First-principles data

C18H16N14O2Zn (P-1); r²SCAN and r²SCAN+rVV10; highest infrared-active longitudinal optical mode frequency: 3382 cm^-1
bismuth telluroiodide (BiTeI) (P3m1, No. 156); HSE06 with spin–orbit coupling; undoped Seebeck coefficient at room temperature in the density-of-states scattering model: -370 uV/K; undoped Seebeck coefficient at 600 K in the density-of-states scattering model: -255 uV/K; undoped Seebeck coefficient at 900 K in the density-of-states scattering model: -204 uV/K
ZnMo$_{2}$O$_{7}$ (P2$_{1}$, No. 4); r2SCAN; Kurtz–Perry effective second-harmonic generation coefficient d$_{KP}$: 1.13 pm/V; maximum SHG coefficient d for parallel pump and harmonic polarizations: 2.34 pm/V; Miller's delta: 0.118 pm/V
Mn(SO2)2(AsF6)2 (Fdd2); r²SCAN+U; average self-force constant of Mn: 136 N/m; average self-force constant of As: 829 N/m; average self-force constant of S: 715 N/m; average self-force constant of O: 366 N/m; average self-force constant of F: 184 N/m